First-principles data

r2SCAN+rVV10 gives monoclinic HfO2, space group P21/c, doped with aluminum (6.25% of cation sites) and containing 1.56% compensating oxygen vacancies (epitaxially strained to the (111) plane of the polar phase at 0% biaxial strain, in its own lowest-energy orientation, single Hf30Al2O63 SQS) (remark: not checked against measurements; the monoclinic phase is strongly distorted) a shortest cell edge in the pseudocubic setting of 5.025 angstrom, a middle pseudocubic lattice parameter of 5.142 angstrom and a largest of the three pseudocubic cell lengths of 5.374 angstrom.
LDA gives HfO2 in the antipolar Pbca structure with a cation-site Ti doping level of 6.25% (epitaxially strained to the (111) plane of the polar phase at +2% biaxial strain, in its own lowest-energy orientation, single Hf30Ti2O64 SQS) (remark: not checked against measurements) a shortest cell edge in the pseudocubic setting of 4.982 angstrom, a middle pseudocubic lattice parameter of 5.024 angstrom and a largest of the three pseudocubic cell lengths of 5.207 angstrom.
r2SCAN+rVV10 gives monoclinic (P21/c) ZrO2 with Dy on 18.8% of the cation sites and compensating vacancies on 4.69% of the O sites (stress-free, one quasi-random Zr26Dy6O61 cell) (remark: not checked against measurements) a shortest cell edge in the pseudocubic setting of 5.207 angstrom, a middle pseudocubic lattice parameter of 5.240 angstrom and a largest of the three pseudocubic cell lengths of 5.343 angstrom.
r2SCAN predicts that gadolinium-doped tetragonal Hf0.5Zr0.5O2 (space group P42/nmc) with Gd on 6.25% of its cation sites and compensating vacancies on 1.56% of its O sites (epitaxially strained to the (111) plane of the polar phase at -1% biaxial strain, in its own lowest-energy orientation, single Hf15Zr15Gd2O63 SQS) (remark: not checked against measurements) has a shortest cell edge in the pseudocubic setting of 5.106 angstrom, a middle pseudocubic lattice parameter of 5.125 angstrom and a largest of the three pseudocubic cell lengths of 5.183 angstrom.
r2SCAN gives antipolar orthorhombic (Pbca) HfO2 with Ti on 37.5% of the cation sites (stress-free, one quasi-random Hf20Ti12O64 cell) (remark: not checked against measurements) a shortest cell edge in the pseudocubic setting of 4.888 angstrom, a middle pseudocubic lattice parameter of 4.972 angstrom and a largest of the three pseudocubic cell lengths of 5.134 angstrom.
PBEsol gives polar orthorhombic (Pca21) HfO2 with uncompensated vacancies on 3.12% of the O sites (clamped to the polar phase's (111) plane at -2% biaxial strain, in its own lowest orientation, Hf32O62 cell) (remark: not checked against measurements) a shortest cell edge in the pseudocubic setting of 4.979 angstrom, a middle pseudocubic lattice parameter of 4.987 angstrom and a largest of the three pseudocubic cell lengths of 5.179 angstrom.
PBEsol predicts that antipolar orthorhombic (Pbca) Hf0.5Zr0.5O2 (clamped to the polar phase's (001) plane at +3% biaxial strain, in its own lowest orientation, one quasi-random Hf16Zr16O64 cell) (remark: not checked against measurements) has a shortest cell edge in the pseudocubic setting of 4.883 angstrom, a middle pseudocubic lattice parameter of 5.185 angstrom and a largest of the three pseudocubic cell lengths of 5.400 angstrom.
r2SCAN gives undoped tetragonal Hf0.5Zr0.5O2 (P42/nmc) with charge-uncompensated vacancies on 1.56% of O sites (epitaxially strained to the (111) plane of the polar phase at -2% biaxial strain, in its own lowest-energy orientation, single Hf16Zr16O63 SQS) (remark: not checked against measurements; the tetragonal cell is distorted, and is tetragonal only on average) a shortest cell edge in the pseudocubic setting of 5.121 angstrom, a middle pseudocubic lattice parameter of 5.124 angstrom and a largest of the three pseudocubic cell lengths of 5.285 angstrom.
r2SCAN+rVV10 predicts that Y+Ta co-substituted ZrO2 with the tetragonal P42/nmc structure (cation-site fractions: 3.12% Y, 3.12% Ta) (fully relaxed, single Zr30YTaO64 SQS) (remark: not checked against measurements) has a shortest cell edge in the pseudocubic setting of 5.084 angstrom, a middle pseudocubic lattice parameter of 5.088 angstrom and a largest of the three pseudocubic cell lengths of 5.206 angstrom.
LDA predicts that calcium-doped tetragonal HfO2 (space group P42/nmc) with Ca on 9.38% of its cation sites and compensating vacancies on 4.69% of its O sites (fully relaxed, single Hf29Ca3O61 SQS) (remark: not checked against measurements; the tetragonal cell is distorted, and is tetragonal only on average; nearer to cubic than to tetragonal) has a shortest cell edge in the pseudocubic setting of 5.043 angstrom, a middle pseudocubic lattice parameter of 5.055 angstrom and a largest of the three pseudocubic cell lengths of 5.060 angstrom.
r2SCAN+rVV10 predicts that antipolar orthorhombic (Pbca) HfO2 with Sc on 3.12% of the cation sites and Ta on 3.12% of the cation sites (stress-free, one quasi-random Hf30ScTaO64 cell) (remark: not checked against measurements) has a shortest cell edge in the pseudocubic setting of 4.986 angstrom, a middle pseudocubic lattice parameter of 5.043 angstrom and a largest of the three pseudocubic cell lengths of 5.214 angstrom.
LDA predicts that antipolar orthorhombic Hf0.5Zr0.5O2 (space group Pbca) with substitutional yttrium at 6.25% of cation sites, charge-compensating vacancies at 1.56% of O sites and uncompensated vacancies at another 1.56% of O sites (fully relaxed, single Hf15Zr15Y2O62 SQS) (remark: not checked against measurements) has a shortest cell edge in the pseudocubic setting of 4.985 angstrom, a middle pseudocubic lattice parameter of 5.030 angstrom and a largest of the three pseudocubic cell lengths of 5.204 angstrom.
PBEsol predicts that antipolar orthorhombic (Pbca) ZrO2 with Nd on 6.25% of the cation sites and compensating vacancies on 1.56% of the O sites (stress-free, one quasi-random Zr30Nd2O63 cell) (remark: not checked against measurements) has a shortest cell edge in the pseudocubic setting of 5.048 angstrom, a middle pseudocubic lattice parameter of 5.110 angstrom and a largest of the three pseudocubic cell lengths of 5.269 angstrom.
r2SCAN+rVV10 predicts that monoclinic (P21/c) Hf0.5Zr0.5O2 with W on 12.5% of the cation sites and compensating vacancies on 6.25% of the cation sites (stress-free, one quasi-random Zr14Hf12W4O64 cell) (remark: not checked against measurements) has a shortest cell edge in the pseudocubic setting of 5.103 angstrom, a middle pseudocubic lattice parameter of 5.165 angstrom and a largest of the three pseudocubic cell lengths of 5.296 angstrom.
r2SCAN+rVV10 gives samarium-doped tetragonal Hf0.5Zr0.5O2 (space group P42/nmc) with Sm on 12.5% of its cation sites and compensating vacancies on 3.12% of its O sites (fully relaxed, single Hf14Zr14Sm4O62 SQS) (remark: not checked against measurements; the tetragonal cell is distorted, and is tetragonal only on average; nearer to cubic than to tetragonal) a shortest cell edge in the pseudocubic setting of 5.132 angstrom, a middle pseudocubic lattice parameter of 5.147 angstrom and a largest of the three pseudocubic cell lengths of 5.148 angstrom.
PBEsol gives monoclinic (P21/c) HfO2 with Gd on 12.5% of the cation sites, Si on 6.25% of the cation sites and compensating vacancies on 3.12% of the O sites (stress-free, one quasi-random Hf26Gd4Si2O62 cell) (remark: not checked against measurements) a shortest cell edge in the pseudocubic setting of 5.189 angstrom, a middle pseudocubic lattice parameter of 5.206 angstrom and a largest of the three pseudocubic cell lengths of 5.320 angstrom.
r2SCAN gives monoclinic (P21/c) Hf0.5Zr0.5O2 where Ga and Sc occupy 3.12% and 3.12% of the cation sites and compensating vacancies occupy 1.56% of the O sites (fully relaxed, single Hf15Zr15GaScO63 SQS) (remark: not checked against measurements) a shortest cell edge in the pseudocubic setting of 5.137 angstrom, a middle pseudocubic lattice parameter of 5.188 angstrom and a largest of the three pseudocubic cell lengths of 5.300 angstrom.
r2SCAN gives gallium-doped tetragonal Hf0.5Zr0.5O2 (space group P42/nmc) with Ga on 12.5% of its cation sites and compensating vacancies on 3.12% of its O sites (fully relaxed, single Hf14Zr14Ga4O62 SQS) (remark: not checked against measurements; the tetragonal cell is distorted, and is tetragonal only on average) a shortest cell edge in the pseudocubic setting of 5.056 angstrom, a middle pseudocubic lattice parameter of 5.083 angstrom and a largest of the three pseudocubic cell lengths of 5.162 angstrom.
r2SCAN predicts that P42/nmc tetragonal Hf0.5Zr0.5O2 containing 9.38% germanium on the metal sites (fully relaxed, single Zr15Hf14Ge3O64 SQS) (remark: not checked against measurements) has a shortest cell edge in the pseudocubic setting of 5.057 angstrom, a middle pseudocubic lattice parameter of 5.057 angstrom and a largest of the three pseudocubic cell lengths of 5.247 angstrom.
r2SCAN gives antipolar orthorhombic (Pbca) ZrO2 with Al on 6.25% of the cation sites and compensating vacancies on 1.56% of the O sites (clamped to the polar phase's (001) plane at +1% biaxial strain, in its own lowest orientation, one quasi-random Zr30Al2O63 cell) (remark: not checked against measurements) a shortest cell edge in the pseudocubic setting of 4.989 angstrom, a middle pseudocubic lattice parameter of 5.105 angstrom and a largest of the three pseudocubic cell lengths of 5.329 angstrom.
r2SCAN predicts that HfO2 (T phase, P42/nmc symmetry) (epitaxial constraint: polar phase (101), biaxial strain 0%, orientation chosen by lowest energy for this phase) (remark: not checked against measurements) has a shortest cell edge in the pseudocubic setting of 5.030 angstrom, a middle pseudocubic lattice parameter of 5.066 angstrom and a largest of the three pseudocubic cell lengths of 5.208 angstrom.
r2SCAN+rVV10 gives antipolar orthorhombic (Pbca) HfO2 with Sr on 3.12% of the cation sites and compensating vacancies on 1.56% of the O sites (clamped to the polar phase's (111) plane at +1% biaxial strain, in its own lowest orientation, one quasi-random Hf31SrO63 cell) (remark: not checked against measurements) a shortest cell edge in the pseudocubic setting of 5.036 angstrom, a middle pseudocubic lattice parameter of 5.090 angstrom and a largest of the three pseudocubic cell lengths of 5.261 angstrom.
r2SCAN gives antipolar Pbca-HfO2 with 3.12% of the host cations replaced by magnesium and 1.56% of the oxygen sites left vacant to compensate (epitaxially strained to the (111) plane of the polar phase at +2% biaxial strain, in its own lowest-energy orientation, single Hf31MgO63 SQS) (remark: not checked against measurements) a shortest cell edge in the pseudocubic setting of 5.062 angstrom, a middle pseudocubic lattice parameter of 5.105 angstrom and a largest of the three pseudocubic cell lengths of 5.281 angstrom.
r2SCAN+rVV10 gives Hf0.5Zr0.5O2 in the antipolar Pbca structure with a cation-site Sn doping level of 12.5% (fully relaxed, single Hf14Zr14Sn4O64 SQS) (remark: not checked against measurements) a shortest cell edge in the pseudocubic setting of 5.010 angstrom, a middle pseudocubic lattice parameter of 5.063 angstrom and a largest of the three pseudocubic cell lengths of 5.232 angstrom.
r2SCAN predicts that vanadium and nitrogen co-doped monoclinic HfO2 (P21/c) with cation-site and anion-site dopant fractions of 12.5% and 6.25% respectively (fully relaxed, single Hf28V4O60N4 SQS) (remark: not checked against measurements) has a shortest cell edge in the pseudocubic setting of 5.098 angstrom, a middle pseudocubic lattice parameter of 5.129 angstrom and a largest of the three pseudocubic cell lengths of 5.312 angstrom.
r2SCAN predicts that ZrO2:Y,Ta (6.25 and 6.25 cat%, respectively) in the monoclinic P21/c phase (epitaxially strained to the (001) plane of the polar phase at +2% biaxial strain, in its own lowest-energy orientation, single Zr28Y2Ta2O64 SQS) (remark: not checked against measurements) has a shortest cell edge in the pseudocubic setting of 5.172 angstrom, a middle pseudocubic lattice parameter of 5.181 angstrom and a largest of the three pseudocubic cell lengths of 5.396 angstrom.
PBEsol gives strontium-doped tetragonal ZrO2 (space group P42/nmc) with Sr on 6.25% of its cation sites and compensating vacancies on 3.12% of its O sites (epitaxially strained to the (111) plane of the polar phase at +2% biaxial strain, in its own lowest-energy orientation, single Zr30Sr2O62 SQS) (remark: not checked against measurements; the tetragonal cell is distorted, and is tetragonal only on average; the atoms moved further after the cell was relaxed, which leaves some stress) a shortest cell edge in the pseudocubic setting of 5.121 angstrom, a middle pseudocubic lattice parameter of 5.151 angstrom and a largest of the three pseudocubic cell lengths of 5.235 angstrom.
PBEsol predicts that P42/nmc tetragonal ZrO2 containing 18.8% germanium on the metal sites (fully relaxed, single Zr26Ge6O64 SQS) (remark: not checked against measurements) has a shortest cell edge in the pseudocubic setting of 5.017 angstrom, a middle pseudocubic lattice parameter of 5.017 angstrom and a largest of the three pseudocubic cell lengths of 5.218 angstrom.
r2SCAN+rVV10 predicts that polar orthorhombic ZrO2 (space group 29) with cation-site Ba at 3.12% and compensating O vacancies on 1.56% of the O sublattice (epitaxially strained to the (111) plane of the polar phase at +3% biaxial strain, in its own lowest-energy orientation, single Zr31BaO63 SQS) (remark: not checked against measurements) has a shortest cell edge in the pseudocubic setting of 5.128 angstrom, a middle pseudocubic lattice parameter of 5.157 angstrom and a largest of the three pseudocubic cell lengths of 5.361 angstrom.
PBEsol gives gadolinium-doped tetragonal Hf0.25Zr0.75O2 (space group P42/nmc) with Gd on 12.5% of its cation sites and compensating vacancies on 3.12% of its O sites (fully relaxed, single Zr21Hf7Gd4O62 SQS) (remark: not checked against measurements; the tetragonal cell is distorted, and is tetragonal only on average) a shortest cell edge in the pseudocubic setting of 5.122 angstrom, a middle pseudocubic lattice parameter of 5.124 angstrom and a largest of the three pseudocubic cell lengths of 5.146 angstrom.
LDA predicts that Hf0.5Zr0.5O2:Y,Ta (6.25 and 6.25 cat%, respectively) in the monoclinic P21/c phase (epitaxially strained to the (001) plane of the polar phase at 0% biaxial strain, in its own lowest-energy orientation, single Hf14Zr14Y2Ta2O64 SQS) (remark: not checked against measurements) has a shortest cell edge in the pseudocubic setting of 5.007 angstrom, a middle pseudocubic lattice parameter of 5.202 angstrom and a largest of the three pseudocubic cell lengths of 5.225 angstrom.
PBEsol gives monoclinic Hf0.5Zr0.5O2, space group P21/c, doped with beryllium (3.12% of cation sites) and containing 1.56% compensating oxygen vacancies (epitaxially strained to the (001) plane of the polar phase at +2% biaxial strain, in its own lowest-energy orientation, single Zr16Hf15BeO63 SQS) (remark: not checked against measurements) a shortest cell edge in the pseudocubic setting of 5.121 angstrom, a middle pseudocubic lattice parameter of 5.133 angstrom and a largest of the three pseudocubic cell lengths of 5.342 angstrom.